{"formula": "I-adsorbed Cu(100) (θ = 11.8 I/nm², initially adsorbate-free surface)", "case": "reaction HI(g) → I(surface) + 1/2 H2(g), 1.01 nm² surface cell", "xc": "RPBE//r2SCAN+rVV10", "remark": "r2SCAN+rVV10 missed its lab check; a rebuilt layer, which a real surface needn't reach", "average reaction energy from zero to this coverage [eV]": -0.51}
{"formula": "initially bare Si0.5Ge0.5(100), with buckled dimers (p(2×2)), after adsorbing 6.5 HF per nm²", "case": "reaction HF(g) → HF(surface, split or whole), 1.23 nm² surface cell", "xc": "(RPA+rSE)@PBEsol//r2SCAN+rVV10", "remark": "r2SCAN+rVV10 missed its lab check on metals; a rebuilt layer, which a real surface needn't reach; one random arrangement of the alloy", "average reaction energy from zero to this coverage [eV]": -2.19}
{"formula": "S-adsorbed Al(111) (θ = 14.5 S/nm², initially adsorbate-free surface)", "case": "reaction H2S(g) → S(surface) + H2(g), 0.83 nm² surface cell", "xc": "r2SCAN+rVV10", "remark": "this method missed its lab check; a rebuilt layer, which a real surface needn't reach", "average reaction energy from zero to this coverage [eV]": -1.82}
{"formula": "initially bare NiAl(110), after adsorbing 4.3 H per nm²", "case": "reaction H(g) → H(surface), 0.92 nm² cell", "xc": "rev-vdW-DF2//r2SCAN+rVV10", "remark": "r2SCAN+rVV10 missed its lab check", "average reaction energy from zero to this coverage [eV]": -2.73}
{"formula": "Cl-adsorbed Ni(111) (θ = 19.2 Cl/nm², initially adsorbate-free surface)", "case": "reaction Cl(g) → Cl(surface), 0.62 nm² surface cell", "xc": "rev-vdW-DF2//r2SCAN+rVV10", "remark": "r2SCAN+rVV10 missed its lab check; a lower structure may exist; a rebuilt layer, which a real surface needn't reach; its electronic state is in doubt", "average reaction energy from zero to this coverage [eV]": -2.55}
{"formula": "Si(100) 2×1 with each dimer OH-capped on one atom and H-capped on the other, the OH-capped atoms all on the same side of the row, and 3.4 Cl per nm² substituted for OH", "case": "reaction OH(surface) + HCl(g) → Cl(surface) + H2O(g), 1.18 nm² surface cell", "xc": "r2SCAN+rVV10", "remark": "this method missed its lab check on metals", "average reaction energy from zero to this coverage [eV]": -0.19, "ΔEr averaged over the coverage interval starting at 2.5 nm⁻² and ending at this coverage [eV]": -0.17}
{"formula": "H-adsorbed TiN(100) (θ = 11.2 H/nm², initially adsorbate-free surface)", "case": "reaction 1/2 H2(g) → H(surface), 0.71 nm² surface cell", "xc": "r2SCAN+rVV10", "remark": "not checked against measurements; a rebuilt layer, which a real surface needn't reach", "average reaction energy from zero to this coverage [eV]": 0.06, "ΔEr averaged over the coverage interval starting at 8.4 nm⁻² and ending at this coverage [eV]": 0.17}
{"formula": "hydroxylated monoclinic HfO2(-111), with 2.3 terminal OH and 2.3 bridging OH per nm², after replacing 3.1 OH per nm² by Cl", "case": "reaction OH(surface) + HCl(g) → Cl(surface) + H2O(g), 1.31 nm² surface cell", "xc": "RPBE//r2SCAN+rVV10", "remark": "not checked against measurements", "average reaction energy from zero to this coverage [eV]": -0.26, "ΔEr averaged over the coverage interval starting at 1.5 nm⁻² and ending at this coverage [eV]": -0.18}
{"formula": "rearranged form of amorphous Si3N4 with F and NH, after replacing 0.9 N per nm² by 3 F each", "case": "reaction N(surface) + 3 HF(g) → 3 F(surface) + NH3(g), 1.16 nm² surface cell", "xc": "r2SCAN+rVV10", "remark": "not checked against measurements; its edge-sharing tetrahedra may be unusually reactive; one patch of a glass that a learned potential made", "average reaction energy from zero to this coverage [eV]": -4.79}
{"formula": "initially bare Ge(100), with buckled dimers (p(2×2)), after adsorbing 12.5 Cl per nm²", "case": "reaction 1/2 Cl2(g) → Cl(surface), 1.28 nm² cell", "xc": "RPBE//r2SCAN+rVV10", "remark": "r2SCAN+rVV10 missed its lab check on metals; a rebuilt layer, which a real surface needn't reach", "average reaction energy from zero to this coverage [eV]": -1.33, "ΔEr averaged over the coverage interval starting at 9.4 nm⁻² and ending at this coverage [eV]": -1.12}
{"formula": "S-adsorbed Mo(100) (θ = 1.3 S/nm², initially adsorbate-free surface)", "case": "reaction S(g) → S(surface), 0.79 nm² surface cell", "xc": "RPBE//r2SCAN+rVV10", "remark": "r2SCAN+rVV10 missed its lab check; a rebuilt layer, which a real surface needn't reach; r2SCAN+rVV10's magnetism here may be an artefact", "average reaction energy from zero to this coverage [eV]": -6.01}
{"formula": "reconstructed hydroxylated hexagonal La2O3(0001) with OH groups after adsorption of 3.3 HF/nm²", "case": "reaction HF(g) → HF(surface, split or whole), 1.20 nm² surface cell", "xc": "r2SCAN+rVV10", "remark": "not checked against measurements; a rebuilt layer, which a real surface needn't reach", "average reaction energy from zero to this coverage [eV]": -2.12, "ΔEr averaged over the coverage interval starting at 1.7 nm⁻² and ending at this coverage [eV]": -2.25}
{"formula": "originally bare (10-10) face of wurtzite-type ZnO after uptake of 4.5 HBr molecules per square nanometer", "case": "reaction HBr(g) → HBr(surface, split or whole), 1.34 nm² surface cell", "xc": "HSE06//r2SCAN+rVV10", "remark": "not checked against measurements", "average reaction energy from zero to this coverage [eV]": -2.22, "ΔEr averaged over the coverage interval starting at 3.0 nm⁻² and ending at this coverage [eV]": -2.03}
{"formula": "pristine GaN(10-10) after adsorption of 4.1 HCl/nm²", "case": "reaction HCl(g) → HCl(surface, split or whole), 0.99 nm² surface cell", "xc": "RPBE//r2SCAN+rVV10", "remark": "not checked against measurements", "average reaction energy from zero to this coverage [eV]": -2.55, "ΔEr averaged over the coverage interval starting at 3.0 nm⁻² and ending at this coverage [eV]": -2.58}
{"formula": "OH-covered am-SiO2 in a rearranged geometry, with 2.8 × 10¹⁴ OH/cm² replaced by Cl", "case": "reaction OH(surface) + 1/2 Cl2(g) → Cl(surface) + 1/2 O2(g) + 1/2 H2(g), 1.45 nm² surface cell", "xc": "rev-vdW-DF2//r2SCAN+rVV10", "remark": "not checked against measurements; a rebuilt layer, which a real surface needn't reach; one patch of a glass that a learned potential made", "average reaction energy from zero to this coverage [eV]": 1.75}
{"formula": "F-adsorbed AlN(10-10) (θ = 13.0 F/nm², initially adsorbate-free surface)", "case": "reaction F(g) → F(surface), 0.93 nm² surface cell", "xc": "RPBE//r2SCAN+rVV10", "remark": "not checked against measurements; a rebuilt layer, which a real surface needn't reach; not fully relaxed", "average reaction energy from zero to this coverage [eV]": -4.65}
{"formula": "initially bare Ir(111), after adsorbing 15.7 Cl per nm²", "case": "reaction Cl(g) → Cl(surface), 0.76 nm² cell", "xc": "RPBE//r2SCAN+rVV10", "remark": "r2SCAN+rVV10 missed its lab check; a rebuilt layer, which a real surface needn't reach", "average reaction energy from zero to this coverage [eV]": -1.96}
{"formula": "initially bare Pt(111), after adsorbing 5.0 H per nm²", "case": "reaction H(g) → H(surface), 0.80 nm² cell", "xc": "RPBE//r2SCAN+rVV10", "remark": "r2SCAN+rVV10 missed its lab check; r2SCAN+rVV10's magnetism here may be an artefact", "average reaction energy from zero to this coverage [eV]": -2.62}
{"formula": "MgO(100), initially unterminated, after 5.7 O/nm² were exchanged for 2 F each", "case": "reaction O(surface) + 2 HF(g) → 2 F(surface) + H2O(g), 1.41 nm² surface cell", "xc": "r2SCAN+rVV10", "remark": "not checked against measurements; a rebuilt layer, which a real surface needn't reach", "average reaction energy from zero to this coverage [eV]": -2.40, "ΔEr averaged over the coverage interval starting at 2.8 nm⁻² and ending at this coverage [eV]": -2.61}
{"formula": "OH-covered am-InGaZnO4 in a rearranged geometry, with 6.9 × 10¹⁴ OH/cm² replaced by F", "case": "reaction OH(surface) + 1/2 F2(g) → F(surface) + 1/2 O2(g) + 1/2 H2(g), 1.16 nm² surface cell", "xc": "HSE06//r2SCAN+rVV10", "remark": "not checked against measurements; one patch of a glass that a learned potential made", "average reaction energy from zero to this coverage [eV]": -0.46}
{"formula": "initially bare Ru(0001), after adsorbing 4.0 N per nm²", "case": "reaction N(g) → N(surface), 0.76 nm² cell", "xc": "r2SCAN+rVV10", "remark": "this method missed its lab check", "average reaction energy from zero to this coverage [eV]": -6.04}
{"formula": "hydroxylated bixbyite Y2O3(111) surface bearing 3.1 bridging OH/nm², after 2.1 OH/nm² were substituted by Cl", "case": "reaction OH(surface) + 1/2 Cl2(g) → Cl(surface) + 1/2 O2(g) + 1/2 H2(g), 1.94 nm² surface cell", "xc": "HSE06//r2SCAN+rVV10", "remark": "not checked against measurements", "average reaction energy from zero to this coverage [eV]": 0.71}
{"formula": "NiO(100), initially unterminated, after 2.9 O/nm² were exchanged for 2 Cl each", "case": "reaction O(surface) + 2 HCl(g) → 2 Cl(surface) + H2O(g), 1.38 nm² surface cell", "xc": "r2SCAN+rVV10", "remark": "not checked against measurements; a rebuilt layer, which a real surface needn't reach", "average reaction energy from zero to this coverage [eV]": -1.52, "ΔEr averaged over the coverage interval starting at 0.7 nm⁻² and ending at this coverage [eV]": -1.59}
{"formula": "clean (111) surface of cubic bixbyite In2O3 following hydrogen adsorption to a coverage of 20.3 atoms/nm²", "case": "reaction H(g) → H(surface), 1.78 nm² surface cell", "xc": "r2SCAN+rVV10", "remark": "not checked against measurements; a rebuilt layer, which a real surface needn't reach; electrons probably enter the slab's conduction band, so it's sensitive to the cell and method", "average reaction energy from zero to this coverage [eV]": -2.40}